At the HISS level, O interstitial in amorphous InGaZnO$_4$ (cooling rate 270 K/ps) (at a site where it rests at charge 0 as a peroxide ion, with O bonded to Zn at 1.91 Å, Ga at 2.05 Å, and O bonded to Ga at 1.98 Å, Zn at 1.99 Å) (remark: a learned potential made the glass; not checked against measurements, and a related check on crystals missed; a single hole may be bound too weakly; one site in one model) shows an effective correlation energy U of 0.08 eV.